Simulation summary

At the GGA-PBE level, As₂CdRh₄Sb (P4/mmm) shows a formation energy per atom of -0.3 eV per atom.
At the r²SCAN level, CaNi₂Sn intermetallic (R3̄m) shows a cell volume per atom of 17 Å³/atom.
According to GGA-PBE, CoGa₂NiScZr (Pmn2₁) (spin polarisation off) has a formation energy per atom of -0.6 eV per atom.
At the r²SCAN level, Fe₆NiAu intermetallic (I4/mmm) shows a maximum magnetic moment on an individual atom of 3.04 μ_B, a saturation magnetisation μ_0M_s of 2.09 T, an abs(P(E_F)) of 61 % and an energetic preference for ferromagnetism over the lowest-lying alternative ordering of 142 meV per magnetic atom.
According to r²SCAN, Cu₃PaTe₄ (copper protactinium telluride) (P4̄3m) has a cell volume per atom of 29 Å³/atom.
According to HSE06+D3, ZrS₂ (zirconium disulfide) (P3̄m1) has a calculated E_g^dir of 2.20 eV and a mass density of 4.01 g/cm^3. Measurements on ZrS2 (P-3m1) find a density of 3.87 g/cm³ (hexagonal).
According to r²SCAN, MgIrBi intermetallic (F4̄3m) has a mass density of 10.81 g/cm^3, an energy relative to competing phases of 79 meV atom⁻¹, an E_coh per atom of 3.90 eV per atom and an electronic DOS g(E_F) of 0.65 per eV per atom.
At the r²SCAN level, Li₂BaEuF₆ (lithium barium europium fluoride) (Fm3̄m) shows a cell volume per atom of 12 Å³/atom.
According to GGA-PBE, HfFe₅ intermetallic (F4̄3m) has a cell volume per atom of 13 Å³/atom.
At the r²SCAN level, SrNiRuB₂ (strontium nickel ruthenium boride) (P4/nmm) shows a mass density of 5.76 g/cm^3, an energy relative to competing phases of 152 meV atom⁻¹, an E_coh per atom of 5.30 eV per atom and an electronic DOS g(E_F) of 0.55 per eV per atom.
According to r²SCAN, VRe₃ intermetallic (Pm3̄n) has a bulk modulus of 337 GPa.
According to r²SCAN, Mn₄Fe₃ZnC₂ (manganese iron zinc carbide) (P4/mmm) has a cell volume per atom of 12 Å³/atom.
According to r²SCAN, Au2GaSn (P-6m2) has a modulus of rigidity of 17 GPa and a modulus of elasticity of 48 GPa.
According to r²SCAN, CsBaF₃ (cesium barium fluoride) (Pnma) has a mass density of 4.41 g/cm^3, an energy relative to competing phases of 56 meV atom⁻¹ and an E_coh per atom of 4.67 eV per atom.
At the r2SCAN+rVV10 level, H₂Na₂O₃Pb (P4/nmm) shows a calculated E_g^dir of 2.49 eV.
According to r2SCAN+rVV10, β-platinum(II) iodide (P2₁/c) (spin polarisation off) has a bulk modulus of 18 GPa.